(101) tetragonal AlAsZr<sub>4</sub> surface (space group P4/mcc, #124), thickness t = 8.4 Å
functional: DFT (r2SCAN)
surface energy per unit area: 1.83 J m⁻²

(10-10) hexagonal CoPt<sub>2</sub> surface (space group P-62m, #189), thickness t = 6.3 Å
functional: DFT (r2SCAN)
surface energy per unit area: 1.80 J m⁻²

Sr2CoOsO6 (space group I4/m), (100) surface, 11.0 Å film
functional: r2SCAN+rVV10
remark: doubtful: it includes the strain energy of another functional's geometry
surface energy per unit area: 1.38 J m⁻²

(11-20) trigonal Hg<sub>3</sub>S<sub>2</sub>Se surface (space group P3m1, #156), thickness t = 8.4 Å
functional: PET-OMat-S+D3(BJ) (machine-learned potential)
remark: doubtful: the cells may differ in a second way, such as a distortion that only some of them made, so their differences needn't come from the stated change
surface energy per unit area: 0.31 J m⁻²

cattierite (CoS<sub>2</sub>), (001) surface, thickness t = 5.4 Å
functional: CHGNet 0.3.0 (machine-learned potential)
surface energy per unit area: 0.47 J m⁻²

(100) tetragonal AlCaZn<sub>3</sub> surface (space group I4mm, #107), thickness t = 8.3 Å
functional: r2SCAN+D3(BJ)
surface energy per unit area: 1.23 J m⁻²

(11-20) rhombohedral Al<sub>2</sub>MgPt<sub>4</sub>Y surface (space group R-3m, #166), thickness t = 6.4 Å
functional: PET-OMat-S (machine-learned potential)
surface energy per unit area: 1.25 J m⁻²

(100) orthorhombic GeSnTe<sub>2</sub> surface (space group Fdd2, #43), thickness t = 19.4 Å
functional: OFR2
remark: doubtful: it includes the strain energy of another functional's geometry
surface energy per unit area: 0.38 J m⁻²

(10-10) hexagonal Al<sub>3</sub>CuNb<sub>2</sub> surface (space group P6<sub>3</sub>/mmc, #194), thickness t = 8.8 Å
functional: hybrid DFT (HSE06)
remark: doubtful: it includes the strain energy of another functional's geometry
surface energy per unit area: 2.31 J m⁻²

(110) cubic AlIrMgZr surface (space group F-43m, #216), thickness t = 4.5 Å
functional: DFT (r2SCAN)
surface energy per unit area: 1.47 J m⁻²

(001) orthorhombic Ta<sub>5</sub>TiW<sub>6</sub> surface (space group Immm, #71), thickness t = 20.3 Å
functional: MACE-MPA-0 (machine-learned potential)
surface energy per unit area: 2.86 J m⁻²

(010) triclinic Mo<sub>2</sub>Ta<sub>3</sub>W<sub>2</sub> surface (space group P-1, #2), thickness t = 11.9 Å
functional: EAM (force field)
surface energy per unit area: 2.50 J m⁻²

(100) orthorhombic Ag<sub>3</sub>Sn surface (space group Imm2, #44), thickness t = 9.4 Å
functional: HISS
remark: doubtful: it includes the strain energy of another functional's geometry
surface energy per unit area: 0.74 J m⁻²

(100) tetragonal PtSi<sub>2</sub>Zr<sub>2</sub> surface (space group P4/mbm, #127), thickness t = 9.5 Å
functional: r2SCAN+SOC
surface energy per unit area: 1.96 J m⁻²

(11-20) rhombohedral F<sub>6</sub>IrK surface (space group R-3m, #166), thickness t = 3.8 Å
functional: r2SCAN+rVV10
remark: doubtful: it includes the strain energy of another functional's geometry
surface energy per unit area: 0.17 J m⁻²

(110) cubic InIr<sub>2</sub>Mg surface (space group Fm-3m, #225), thickness t = 6.7 Å
functional: HISS
remark: doubtful: it includes the strain energy of another functional's geometry
surface energy per unit area: 1.99 J m⁻²